DFT results

Hf₃TiPd₂ in #99; MACE-MPA-0 (machine-learned potential); elastic stiffness coefficient c44 69.92 GPa; Poisson's ratio from the Hill-averaged bulk and shear moduli 0.339; aggregate compressional wave velocity VP 4.211 km s⁻¹; S-wave velocity of the polycrystalline material 2.080 km s⁻¹; Debye temperature ΘD from the average sound velocity 262.0 K
BaAl2Ga2O7 in P63/m; HISS; elastic stiffness coefficient c44 81.51 GPa; highest Γ-point phonon frequency of the simulation cell 928.4 cm-1; mixing energy relative to BaGa₄O₇ and BaAl₄O₇ in the P63/m structure 21.95 meV atom⁻¹; Poisson's ratio from the Hill-averaged bulk and shear moduli 0.288; aggregate compressional wave velocity VP 7.483 km s⁻¹; S-wave velocity of the polycrystalline material 4.086 km s⁻¹
CuGa₂PSe₂ in #119; DFT-PBEsol; elastic stiffness coefficient c44 47.25 GPa; Poisson's ratio from the Hill-averaged bulk and shear moduli 0.294; aggregate compressional wave velocity VP 4.892 km s⁻¹; S-wave velocity of the polycrystalline material 2.643 km s⁻¹; Debye temperature ΘD from the average sound velocity 318.3 K
Cs₂CdGeS₄ in #82; MACE-MPA-0 (machine-learned potential); elastic stiffness coefficient c44 9.57 GPa; highest Γ-point phonon frequency of the simulation cell 329.6 cm-1; Poisson's ratio from the Hill-averaged bulk and shear moduli 0.331; aggregate compressional wave velocity VP 3.003 km s⁻¹; S-wave velocity of the polycrystalline material 1.510 km s⁻¹; Debye temperature ΘD from the average sound velocity 159.2 K
LiLuTe₂ in #164; PET-MAD-S 1.6 (machine-learned potential); elastic stiffness coefficient c44 20.40 GPa; Poisson's ratio from the Hill-averaged bulk and shear moduli 0.202; aggregate compressional wave velocity VP 3.233 km s⁻¹; S-wave velocity of the polycrystalline material 1.975 km s⁻¹; Debye temperature ΘD from the average sound velocity 215.4 K
Sc₂GaSn₃ in #141; PET-MAD-S 1.6 (machine-learned potential); elastic stiffness coefficient c44 41.22 GPa; Poisson's ratio from the Hill-averaged bulk and shear moduli 0.243; aggregate compressional wave velocity VP 4.207 km s⁻¹; S-wave velocity of the polycrystalline material 2.451 km s⁻¹; Debye temperature ΘD from the average sound velocity 288.2 K
CsClF₆ in #166; PET-MAD-S 1.6 (machine-learned potential); elastic stiffness coefficient c44 8.82 GPa; Poisson's ratio from the Hill-averaged bulk and shear moduli 0.324; aggregate compressional wave velocity VP 2.472 km s⁻¹; S-wave velocity of the polycrystalline material 1.262 km s⁻¹; Debye temperature ΘD from the average sound velocity 162.1 K
Ca₆TiO₈ in #225; DFT-PBEsol; elastic stiffness coefficient c44 73.64 GPa; Poisson's ratio from the Hill-averaged bulk and shear moduli 0.227
Sc₅Co₄Ga in #123; PET-OMat-S (machine-learned potential); elastic stiffness coefficient c44 54.73 GPa; Poisson's ratio from the Hill-averaged bulk and shear moduli 0.297; aggregate compressional wave velocity VP 5.557 km s⁻¹; S-wave velocity of the polycrystalline material 2.987 km s⁻¹; Debye temperature ΘD from the average sound velocity 394.0 K
Rb2HgGeSe4 in I-42m; PET-OMat-S (machine-learned potential); elastic stiffness coefficient c44 4.59 GPa; Poisson's ratio from the Hill-averaged bulk and shear moduli 0.308; aggregate compressional wave velocity VP 2.359 km s⁻¹; S-wave velocity of the polycrystalline material 1.242 km s⁻¹; Debye temperature ΘD from the average sound velocity 130.7 K
Pt5Al in P-62m; MEAM (force field); elastic stiffness coefficient c44 72.14 GPa; Poisson's ratio from the Hill-averaged bulk and shear moduli 0.368; aggregate compressional wave velocity VP 4.518 km s⁻¹; S-wave velocity of the polycrystalline material 2.062 km s⁻¹; Debye temperature ΘD from the average sound velocity 282.5 K
Y₅Ir₄In in #123; PET-OMAD-S (machine-learned potential); elastic stiffness coefficient c44 55.35 GPa; Poisson's ratio from the Hill-averaged bulk and shear moduli 0.345; aggregate compressional wave velocity VP 3.707 km s⁻¹; S-wave velocity of the polycrystalline material 1.805 km s⁻¹; Debye temperature ΘD from the average sound velocity 219.9 K
Ir4Rh5Ni in P4/mmm; MACE-MPA-0 (machine-learned potential); elastic stiffness coefficient c44 200.5 GPa; Poisson's ratio from the Hill-averaged bulk and shear moduli 0.284; aggregate compressional wave velocity VP 5.916 km s⁻¹; S-wave velocity of the polycrystalline material 3.250 km s⁻¹; Debye temperature ΘD from the average sound velocity 447.9 K
CsLiHgSe₂ in #119; DFT (r2SCAN); elastic stiffness coefficient c44 12.29 GPa; Poisson's ratio from the Hill-averaged bulk and shear moduli 0.256; aggregate compressional wave velocity VP 2.735 km s⁻¹; S-wave velocity of the polycrystalline material 1.566 km s⁻¹; Debye temperature ΘD from the average sound velocity 168.5 K
MnFe₆Ga in #187; PET-OMat-S (machine-learned potential); elastic stiffness coefficient c44 72.53 GPa; Poisson's ratio from the Hill-averaged bulk and shear moduli 0.281; aggregate compressional wave velocity VP 5.546 km s⁻¹; S-wave velocity of the polycrystalline material 3.062 km s⁻¹; Debye temperature ΘD from the average sound velocity 450.4 K
RbNaCd₂Bi₂ in #99; DFT-PBEsol; elastic stiffness coefficient c44 4.52 GPa; Poisson's ratio from the Hill-averaged bulk and shear moduli 0.315; aggregate compressional wave velocity VP 2.058 km s⁻¹; S-wave velocity of the polycrystalline material 1.069 km s⁻¹; Debye temperature ΘD from the average sound velocity 110.9 K
Cd4HgSeTe4 in I-4; PET-OMat-S+D3(BJ) (machine-learned potential); elastic stiffness coefficient c44 18.69 GPa; Poisson's ratio from the Hill-averaged bulk and shear moduli 0.362; aggregate compressional wave velocity VP 3.068 km s⁻¹; S-wave velocity of the polycrystalline material 1.426 km s⁻¹; Debye temperature ΘD from the average sound velocity 148.3 K
Zr2TiAu in P4/mmm; PET-OMAD-S (machine-learned potential); elastic stiffness coefficient c44 64.35 GPa; Poisson's ratio from the Hill-averaged bulk and shear moduli 0.345; aggregate compressional wave velocity VP 4.202 km s⁻¹; S-wave velocity of the polycrystalline material 2.041 km s⁻¹; Debye temperature ΘD from the average sound velocity 254.3 K
In₄AlP₄Sb in #8; DFT-PBEsol (remark: doubtful: it relaxed to a cell whose proportions differ from the given one's by over 8%); elastic stiffness coefficient c44 24.30 GPa; Poisson's ratio from the Hill-averaged bulk and shear moduli 0.306; calculated Vickers hardness (empirical relation) 4.148 GPa; aggregate compressional wave velocity VP 4.589 km s⁻¹; S-wave velocity of the polycrystalline material 2.424 km s⁻¹; Debye temperature ΘD from the average sound velocity 272.3 K
Cs₂InCl₅ in #107; hybrid DFT (HSE06); elastic stiffness coefficient c44 4.14 GPa; Poisson's ratio from the Hill-averaged bulk and shear moduli 0.323; aggregate compressional wave velocity VP 2.087 km s⁻¹; S-wave velocity of the polycrystalline material 1.066 km s⁻¹; Debye temperature ΘD from the average sound velocity 105.8 K
Ir4Co in R-3m; PET-OMat-S (machine-learned potential); elastic stiffness coefficient c44 162.9 GPa; Poisson's ratio from the Hill-averaged bulk and shear moduli 0.237; aggregate compressional wave velocity VP 5.254 km s⁻¹; S-wave velocity of the polycrystalline material 3.084 km s⁻¹; Debye temperature ΘD from the average sound velocity 423.3 K
Fr₂ScInCl₆ in #225; DFT-PBEsol; elastic stiffness coefficient c44 3.80 GPa; Poisson's ratio from the Hill-averaged bulk and shear moduli 0.341; aggregate compressional wave velocity VP 2.747 km s⁻¹; S-wave velocity of the polycrystalline material 1.348 km s⁻¹; Debye temperature ΘD from the average sound velocity 141.3 K
ScRhCuAl in #216; DFT-PBEsol; elastic stiffness coefficient c44 68.54 GPa; Poisson's ratio from the Hill-averaged bulk and shear moduli 0.346; aggregate compressional wave velocity VP 5.590 km s⁻¹; S-wave velocity of the polycrystalline material 2.712 km s⁻¹; Debye temperature ΘD from the average sound velocity 370.9 K
Sn₃As₂S₆ in #147; MACE-MPA-0 (machine-learned potential); elastic stiffness coefficient c44 15.79 GPa; Poisson's ratio from the Hill-averaged bulk and shear moduli 0.353; aggregate compressional wave velocity VP 3.352 km s⁻¹; S-wave velocity of the polycrystalline material 1.599 km s⁻¹; Debye temperature ΘD from the average sound velocity 179.5 K